First-principles data

Task: estimate the r²SCAN result for an ordered alloy with C substituting for 1 of 8 N atoms in AlN (aluminum nitride) (P6$_{3}$mc, hexagonal) (wurtzite structure, neutral Al8N7C cell of symmetry Cm, in tension along [0001], other stresses relaxed) (remark: the cell distorts with no load, and only one orientation of that was followed; past the peak, where the crystal may have given way).
Answer: transverse strain (perpendicular to the load and to [11-20], at 3.4% tensile strain) -0.4 %